Calculated properties

crystal, symmetry, theory, result
Ca1 Na1 P1, P4/nmm, LC-ωPBE, calculated electronic band gap 6.5 eV
S4 Se2 Ti3, C2/m, rVV10, compression modulus 40 GPa